ordered Hf<sub>0.5</sub>Zr<sub>0.5</sub>Ga (space group C2, monoclinic) (-4.5% isotropic strain within the (100) plane) was studied in BEEF-vdW, where its D(E) averaged from about 0.4 eV below to about 0.4 eV above E<sub>F</sub> equals 0.620 states/eV per atom. TlSe-type InGaTe2 (space group I4/mcm) (+3% uniaxial strain along [100]) was studied in DFT-PBEsol, where its calculated bandgap energy equals 0.0 eV. Within DFT-r2SCAN, Cd4PbTe5 (space group R-3m) (remark: doubtful) is found to have a D(E) averaged from about 0.2 eV below to about 0.2 eV above E<sub>F</sub> of 0.236 states/eV per atom. Within rigid-ion Morse (force field), ZnGeO3 (space group Amm2) is found to have a bulk modulus B of 103 GPa. yttrium cobalt germanide (YCo<sub>2</sub>Ge<sub>2</sub>) (space group I4/mmm, tetragonal) was studied in PET-OMat-S (machine-learned potential) (remark: without LO-TO splitting), where its highest phonon wavenumber at q = 0 (without LO–TO splitting) equals 293 cm⁻¹. ordered AsSbSe<sub>1.5</sub>Te<sub>1.5</sub> (space group P2/m, monoclinic) was studied in r²SCAN+D3(BJ), where its mean bond length between the As site and its 6 nearest neighbours equals 2.895 Å. intermetallic La<sub>9</sub>Ir<sub>2</sub>Sn<sub>3</sub> (space group P-3m1, trigonal) was studied in DFT-r2SCAN, where its E<sub>f</sub> equals -0.7 eV/atom. Within r²SCAN+D3(BJ), C<sub>8</sub>H<sub>18</sub>N<sub>2</sub>Te<sub>4</sub> (space group C2/m, monoclinic) (1 GPa) is found to have a V/N of 12 Å³/atom.